Computed values

Ga10AlInP10As2 (P1), Se substituting for P (site 9 of 10), 1 in 10 | PET-MAD-S 1.6 (machine-learned potential) | substitutional energy 0.6 eV
NiCoTi2Si8 (Cmmm), substitutional Mn impurity at the Ti site, 1 in 4 | PET-OMat-S (machine-learned potential) | substitutional energy 1.2 eV
Hg2ZnTe3 (P1), Sb substituting for Te (site 5 of 6), 1 in 12 | r2SCAN | substitutional energy 1.0 eV
SrBaSi4 (P2/m), substitutional As impurity at the Si site (site 1 of 2), 1 in 16 | MS2 (remark: doubtful: it includes the strain energy of another functional's geometry) | substitutional energy 0.0 eV
VSSe (P63mc), substitutional Cl impurity at the S site, 1 in 8 | MACE-MPA-0 (machine-learned potential) (remark: doubtful: it includes the strain energy of another functional's geometry) | substitutional energy -1.0 eV
InAlO3 (R3c), Ga substituting for Al, 1 in 8 | PBE (remark: doubtful: it includes the strain energy of another functional's geometry) | substitutional energy 3.1 eV
As4P (Cm), substitutional Si impurity at the As site (site 3 of 8), 1 in 24 | PBE+D3(BJ) | substitutional energy 0.2 eV
AlRu2Nb (Fm-3m), substitutional Pb impurity at the Al site, 1 in 8 | r2SCAN (remark: doubtful) | substitutional energy 3.3 eV
Cd5Mg3Se2Te6 (Cm), substitutional Sb impurity at the Te site (site 6 of 6), 1 in 18 | r2SCAN (remark: doubtful: it includes the strain energy of another functional's geometry) | substitutional energy 1.9 eV
tetragonal WSi2 (I4/mmm), Ge substituting for Si, 1 in 18 | MACE-MPA-0 (machine-learned potential) | substitutional energy 0.7 eV
NbMoN2 (P-6m2), W substituting for Mo, 1 in 9 | MACE-MPA-0 (machine-learned potential) | substitutional energy 0.0 eV
WSiC2 (R3m), Ga substituting for Si, 1 in 7 | LDA (remark: doubtful: it includes the strain energy of another functional's geometry) | substitutional energy 1.1 eV
GeSiN2O (P21), Ga substituting for Si, 1 in 6 | LDA (remark: doubtful: it includes the strain energy of another functional's geometry) | substitutional energy 4.4 eV
WThB4 (Cmmm), substitutional Mo impurity at the W site, 1 in 4 | PET-OMat-S (machine-learned potential) | substitutional energy -0.3 eV
IrCu6Al (P4/mmm), Ru substituting for Ir, 1 in 4 | MACE-MPA-0 (machine-learned potential) | substitutional energy 0.6 eV
Zr2HfS2Se2Te2 (C2), substitutional Ta impurity at the Zr site (site 1 of 2), 1 in 6 | PET-OMAD-S (machine-learned potential) (remark: doubtful: it includes the strain energy of another functional's geometry) | substitutional energy 1.8 eV
Ti2ZrHfO8 (Imm2), substitutional Sb impurity at the Ti site (site 1 of 2), 1 in 6 | r2SCAN+rVV10 (remark: doubtful: it includes the strain energy of another functional's geometry) | substitutional energy 6.1 eV
AlGa2In3P6 (P1), substitutional Cd impurity at the In site (site 1 of 2), 1 in 9 | r2SCAN+SOC (remark: doubtful: it includes the strain energy of another functional's geometry) | substitutional energy 1.2 eV
NiAs-type ZrTe, substitutional Pb impurity at the Zr site, 1 in 18 | PET-OMat-S (machine-learned potential) | substitutional energy 2.2 eV
HfZr2Ti2N5 (Cm), O substituting for N (next to 1 Hf, 1 Ti and 4 Zr), 1 in 15 | MACE-MPA-0 (machine-learned potential) | substitutional energy -1.6 eV
La2O3 (C2/m), substitutional N impurity at the O site (12-fold site), under -4.5% of biaxial strain in the (11-20) plane, 1 in 15 | SevenNet-0 (machine-learned potential) | substitutional energy 5.0 eV
GaInAsSb (P3m1), substitutional S impurity at the As site, 1 in 9 | PBE (remark: doubtful: it includes the strain energy of another functional's geometry) | substitutional energy -0.1 eV
Zn5Mg3O8 (P3m1), substitutional La impurity at the Mg site (site 1 of 3), 1 in 9 | PET-OMAD-S (machine-learned potential) | substitutional energy 1.3 eV
Zn2SeTe (P3m1), substitutional I impurity at the Se site (site 2 of 3), 1 in 9 | WC (remark: doubtful: it includes the strain energy of another functional's geometry) | substitutional energy 1.4 eV